PBEsol predicts that Rh cluster with 2 atoms on Ta(110) (lowest-lying isomer found, unreacted with the support) (remark: the same calculation in r2SCAN+rVV10 missed its lab check) has a binding energy per atom against isolated adatoms (positive if bound) of -0.05 eV, an energy to detach one atom as an isolated adatom of -0.11 eV, an energy per atom relative to the bulk metal of -0.68 eV and a binding energy per atom against free atoms (positive if bound) of 7.35 eV. r2SCAN+rVV10 gives the reaction RuO4 → RuO3* + O* at a full inhibitor layer of HCOOH (bound by HCOOH → CHO2* + ½ H2; 6.7 per nm²), less one molecule per cell, on clean (111) facet of Cu (surface cell area 1.48 nm²) (remark: not checked against measurements; from a constrained structure, not a true saddle; the inhibitors move aside, over an unknown barrier) a transition-state energy (relative to the separated reactants) of -1.71 eV, an activation barrier (from the adsorbed state) of 0.80 eV and a shift of the transition-state energy by the inhibitor (inhibited less uninhibited surface, each at its best site) of 1.10 eV. CCSD(T)//PBE0-D3(BJ) predicts that the gas-phase reaction CH2CHC(O)CHCHCCH → CH2CHCO + CHCHCCH (remark: not checked against measurements) has a reaction enthalpy at 298 K of 406.4 kJ/mol. PBEsol ΔSCF on r2SCAN+rVV10 geometries predicts that an F atom (in F3S; bonded to S; F-S 1.63 Å; one of 2 alike) of reacted SF4 (split into F3S (on Ru) and F (on Ru)) on uncovered (0001) face of ruthenium (adsorbate coverage of 0.99 per nm²) (remark: not checked against measurements; other products may be lower) has a core-level F 1s binding-energy shift (relative to F bonded to S in gaseous SF4, the mean over its unlike such atoms, after adding the adsorbate-free surface's work function) of -3.98 eV. HSE06 on r2SCAN geometries gives an O atom (bonded to 3 Ga; 3.55 Å from the defect) at interstitial H (charge +1; as a hydroxyl; nearest metals Ga at 2.4 Å, Ga at 2.5 Å, Ga at 2.5 Å, Ga at 2.7 Å and Ga at 2.8 Å) in Ga₂O₃ in the amorphous state (remark: such values missed their lab check; a learned potential made the glass) a quadrupole coupling C_Q of ¹⁷O of 7.09 MHz. r2SCAN + Boltzmann transport with a constant mean free path gives K2Au3 (Immm) (r2SCAN structure, axes a < b < c) (remark: this method missed its lab check; a component's sign depends on the scattering that is assumed; so anisotropic that a polycrystal's value can lie far from the mean) an ordinary weak-field Hall coefficient at 295 K (negative if electron-like) (field along a) of -5.27 ×10⁻¹⁰ m³/C, an ordinary weak-field Hall coefficient at 295 K (negative if electron-like) (field along b) of -6.14 ×10⁻¹⁰ m³/C, an ordinary weak-field Hall coefficient at 295 K (negative if electron-like) (field along c) of 0.286 ×10⁻¹⁰ m³/C and an ordinary weak-field Hall coefficient at 295 K (negative if electron-like) (averaged over directions) of -3.71 ×10⁻¹⁰ m³/C. r²SCAN gives an O atom (bonded to 2 In and 2 Zn; to 2 In and 1 Zn without the defect; 3.80 Å from the defect) at an O vacancy (charge 0; the missing O was bonded to 2 In and 2 Zn; nearest metals Zn at 1.6 Å, In at 1.7 Å, In at 2.4 Å, Zn at 2.4 Å and Zn at 3.7 Å) in amorphous In-Ga-Zn oxide (In:Ga:Zn = 2:1:3) (remark: not checked against measurements; a learned potential made the glass; with the core hole its sign may differ) an initial-state O 1s binding-energy shift (relative to its element's mean in the defect-free film) of -0.26 eV and an initial-state O 1s binding-energy shift (relative to the same atom without the defect) of -0.09 eV. B2GP-PLYP-D3(BJ)//ωB97X-D3(BJ) predicts that the gas-phase dissociation nPrOH → nPr + OH (parent molecule: 1-propanol) (remark: not checked against measurements) has a bond dissociation energy at 0 K of 3.88 eV. r²SCAN gives a Zn atom (bonded to 4 O; 3.40 Å from the defect) at interstitial H (charge -1; as a hydroxyl; nearest metals Ga at 2.5 Å, Ga at 2.5 Å, Zn at 2.9 Å, Ga at 3.0 Å and Ga at 3.2 Å) in a-Ga-Zn-O (cation ratio Ga:Zn = 2:1) (remark: such values missed their lab check; a learned potential made the glass; metals trap two of the electrons, and in HSE06 such forms are almost never as stable as charge +1; includes a lasting rearrangement of the glass) a quadrupole coupling C_Q of ⁶⁷Zn of 26.2 MHz and a field-gradient asymmetry η of 0.23. BEEF-vdW on rescaled rev-vdW-DF2 geometries gives subsurface interstitial H under the Al-terminated Al3Ti(110) surface (1.4 H atoms/nm², most stable site 2.15 to 4.3 Å deep) (remark: the same calculation in rev-vdW-DF2 missed its lab check on pure metals) an absorption energy (H taken from gaseous ½ H2, negative if exothermic) of 0.28 eV and an energy relative to H on the surface of 0.28 eV. HSE06-D3(BJ)//r2SCAN+rVV10 predicts that the reaction O-[C3H9Si]* + TaCl5 → O-TaCl4* + [C3H9Si]Cl at a full inhibitor layer of (dimethylamino)trimethylsilane (bound by SiMe3(NMe2) + H* → SiC3H9* + C2H7N; 2.8 per nm²) on a-SiO₂ (4.1 OH/nm²) (surface cell area 1.45 nm²) (remark: not checked against measurements; an unconfirmed saddle; one patch of a glass that a learned potential made; the slab has a lower form) has a transition-state energy (relative to the separated reactants) of 0.94 eV and an activation barrier (from the adsorbed state) of 1.63 eV. r2SCAN+rVV10//rev-vdW-DF2 gives the fragmentation of adsorbed Ta(CH₃)₂Cl₂ into Ta(CH₃)Cl₂ and CH₃ adspecies on Si-terminated TaSi₂(101̄2) (remark: the same calculation in rev-vdW-DF2 missed its lab check; the surface itself rearranges; the saddle has no imaginary mode on a rigid slab; the saddle is mainly another motion than the bond's breaking) an activation barrier from the adsorbed reactant of 0.36 eV. LAK on r2SCAN geometries predicts that a Zn atom (bonded to 4 O; 3.45 Å from the defect) at an O vacancy (charge +2; the missing O was bonded to 1 In, 1 Ga and 1 Zn; nearest metals Ga at 2.3 Å, Zn at 2.4 Å, In at 2.5 Å, Ga at 2.7 Å and Zn at 3.2 Å) in amorphous indium gallium zinc oxide with an atomic ratio of In:Ga:Zn = 1:3:6 (remark: such values missed their lab check; a learned potential made the glass) has a quadrupole coupling C_Q of ⁶⁷Zn of 21.5 MHz. transition-state theory on r2SCAN+rVV10 predicts that the reaction N-H* + HfCl4 → N-HfCl3* + HCl at a full inhibitor layer of benzenethiol (bound by PhSH + NH2* → C6H5S* + NH3; 3.4 per nm²), less one molecule per cell, on amorphous Si₃N₄ with surface densities of 4.3 NH₂ and 4.3 NH per nm² (10 Pa gas pressure, 1.16 nm² cell) (remark: not checked against measurements; its edge-sharing tetrahedra may be unusually reactive; one patch of a glass that a learned potential made; the slab has a lower form; with estimated vibrations) has a Arrhenius activation energy of the reaction from the adsorbed state (250 °C) of 1.52 eV, a log10 of the prefactor of the reaction from the adsorbed state in s⁻¹ (250 °C) of 13.1, a log10 of the rate constant of the reaction from the adsorbed state in s⁻¹ (250 °C) of -1.5, a log10 of the reverse rate constant in s⁻¹ (250 °C) of 7.2, a Arrhenius activation energy of desorption of the gaseous product (250 °C) of 0.40 eV and a log10 of the prefactor of desorption of the gaseous product in s⁻¹ (250 °C) of 15.8. r2SCAN ΔSCF on r2SCAN+rVV10 geometries predicts that a C atom (bonded to H and 2 C; C-C 1.39 Å; the lower in binding energy of 2 such; one of 2 alike) of gaseous trimethoxy(phenyl)silane (SiPh(OMe)3) (isolated molecule) has a core-level C 1s binding energy (from the vacuum level, calibrated to one measured line) of 290.14 eV, a core-level C 1s binding-energy shift (relative to C bonded to 4 H in gaseous CH4) of -0.70 eV, an initial-state part of the C 1s shift (relative to C bonded to 4 H in gaseous CH4) of 0.75 eV and a final-state (screening) part of the C 1s shift (relative to C bonded to 4 H in gaseous CH4) of -1.45 eV. r2SCAN-D4//ωB97X-D3(BJ) predicts that the electron-induced dipolar dissociation of gaseous CF₃O into O⁻ and CF₃⁺ (parent molecule: trifluoromethoxy radical) (remark: not checked against measurements) has a thermochemical threshold energy at 0 K of 11.87 eV. scalar-relativistic r2SCAN gives the isolated neutral P–Cl diatomic system (lowest-energy state found, μ > 0 for Cl(δ+) polarity) a dipole moment (1.6 Å apart) of 1.46 D and a dipole moment (1.8 Å apart) of 0.64 D. ωB97M-V//ωB97X-D3(BJ) predicts that the ionizing electron–ReO(NH₂) collision in the gas phase that yields the ReO cation, a neutral NH₂ fragment and 2 free electrons (remark: not checked against measurements; a ground state's spin is unsure) has a thermochemical threshold energy at 0 K of 12.83 eV. RPBE//rev-vdW-DF2 gives CH₃O overlayer on Ni(111) (supercell area of 0.85 nm²) (remark: not checked against measurements) a mean formation energy per adsorbate (9.4 per nm², against CH4(g), H2O(g) and H2(g)) of 2.06 eV and a mean formation energy per adsorbate (10.6 per nm², against CH4(g), H2O(g) and H2(g)) of 2.30 eV. rev-vdW-DF2 predicts that CHCCCHCHC adsorbed on Rh(211) has a shortest bond from adsorbate C to surface Rh of 1.92 Å, a longest C-C bond length within the adsorbate of 1.44 Å and a longest C-H bond length within the adsorbate of 1.10 Å. HSE06 on r2SCAN+rVV10 geometries gives a freestanding (100)-oriented ZrO₂ thin film 4 cation layers thick, cut from the ferroelectric orthorhombic Pca2_1 phase (c as the polar axis, lateral cell dimensions optimized, areas of the unrelaxed slab, no adsorbates) (remark: not checked against measurements; the k-mesh can miss a band edge) an electron affinity (from the bulk band edge, face with the higher vacuum level) of 3.58 eV and an electron affinity (from the bulk band edge, face with the lower vacuum level) of 3.16 eV. optB88-vdW//rev-vdW-DF2 predicts that the reaction MoO* → Mo* + O* on Si-terminated Mo5Si3(110) (remark: this method puts whole depositions too far uphill) has a reaction energy (each species adsorbed separately) of 0.20 eV. ωB97M-V/SMD//B3LYP-D4 gives the third transition state in the aqueous cleavage of the Si-O bond of Si(OSiH3)(OH)2-OSiH3 (a cluster model of SiO2) by H2O2 (keeping its O-O bond) (3 further explicit waters, etchant at 1 mol/L, associative path; at this point: Si-O breaks) a Si-O Wiberg bond order (bond to the leaving group) of 0.23, an intrinsic atomic orbital charge on the central Si of 1.89 e and an intrinsic atomic orbital charge on the leaving O of -0.86 e. PBE0-D3(BJ)//ωB97X-D3(BJ) predicts that the reactant complex of the gas-phase abstraction Pt(CH3)2(cod) + OH → Pt(cyclo[CH2CH2CHCHCH2CHCHCH])(CH3)2 + H2O (doublet; cod: 1,5-cyclooctadiene) (remark: not checked against measurements) has an enthalpy at 298 K relative to the separated reactants of -77.1 kJ/mol. r²SCAN predicts that an O atom (bonded to 1 Ga and 3 Zn; 3.42 Å from the defect) at interstitial H (charge -1; as a hydroxyl; nearest metals In at 2.6 Å, In at 2.7 Å, In at 2.7 Å, Zn at 2.8 Å and Ga at 2.9 Å) in amorphous indium gallium zinc oxide with an atomic ratio of In:Ga:Zn = 5:1:6 (remark: such values missed their lab check; a learned potential made the glass; metals trap two of the electrons, and in HSE06 such forms are almost never as stable as charge +1; includes a lasting rearrangement of the glass) has a quadrupole coupling C_Q of ¹⁷O of 4.74 MHz and a field-gradient asymmetry η of 0.84. transition-state theory on rev-vdW-DF2//r2SCAN+rVV10 predicts that the reaction O-H* + HfCp2Me2 → O-Hf(C5H5)Me2* + CpH (HfCp2Me2 = bis(cyclopentadienyl)dimethylhafnium) on amorphous WO₃ with an OH density of 4.1 nm⁻², as a model of native W oxide (10 Pa gas pressure, 1.46 nm² cell) (remark: this method missed its lab check on sticking probabilities; a higher saddle may lie on the way; an unconfirmed saddle; one patch of a glass that a learned potential made; with estimated vibrations) has a log10 of the net rate per site in s⁻¹, ignoring competing reactions (150 °C) of -6.2, a log10 of the net rate per site in s⁻¹, ignoring competing reactions (250 °C) of -5.4, a log10 of the net rate per site in s⁻¹, ignoring competing reactions (350 °C) of -4.8 and a log10 of the net rate per site in s⁻¹, ignoring competing reactions (450 °C) of -4.4. harmonic transition-state theory on rev-vdW-DF2 gives the reaction NH* + O* → OH* + N* on Si-terminated tetragonal MoSi₂(112) (remark: this method missed its lab check on barriers) a log10 of the forward rate constant in s⁻¹ (200 °C, per site at unit coverages) of 7.0, a log10 of the forward rate constant in s⁻¹ (300 °C, per site at unit coverages) of 8.1 and a log10 of the forward rate constant in s⁻¹ (400 °C, per site at unit coverages) of 8.9. RPBE ΔSCF on r2SCAN+rVV10 geometries gives a surface Si atom (bonded to 3 Co and 2 Si, and to N of the adsorbate; 0.1 Å above the adsorbate-free surface's top heavy atom; one of 2 alike) beside intact adsorbed SiH2(NEt2)2 on clean Si-Co-Si trilayer-terminated CoSi₂(111) (adsorbate coverage of 0.91 per nm²) (remark: its lab check passed, but had no case like this; partly dissociated, with a bond stretched by over 18%; at best metastable, as a reacted form is lower) a core-level Si 2p3/2 binding energy (from the Fermi level, calibrated to one measured line) of 99.56 eV and a core-level Si 2p3/2 binding-energy shift (relative to the substrate's own line) of 0.07 eV. HSE06 (relaxed in HSE06) predicts that interstitial H in non-crystalline Ga-Zn oxide of metal ratio Ga:Zn = 1:2 (156-atom supercell, sample 3) (remark: a learned potential made the glass; the activation energy is too high, to judge by measurements) has a long-range migration barrier from the deepest site (charge +1) of 1.56 eV. r2SCAN on HSE06 geometries gives interstitial B in diamond cubic Si (Fd-3m) (charge 0, spin 1/2, about Cs symmetry, nucleus: B with 4 Si at 1.98 to 2.14 Å, part of the defect and with the most spin) (remark: this charge is never the stable one; in a test radical the isotropic part was over 25% off the all-electron value) an isotropic ¹¹B hyperfine coupling a of 67.4 MHz and an axial ¹¹B hyperfine coupling b (A∥ = a + 2b) of 22.2 MHz. r²SCAN predicts that Ag incorporated on the N sublattice in tetragonal Ta4N5 (I4/m) (lowest-energy inequivalent site) (remark: not checked against measurements) has a solution energy (against bulk Ag and N2) of 5.16 eV. r2SCAN-D4//ωB97X-D3(BJ) predicts that gaseous SnMe3(dmae) (name: (2-dimethylaminoethoxo)trimethyltin) (remark: not checked against measurements; the ion is at best metastable) has an anion vertical detachment energy of 1.42 eV.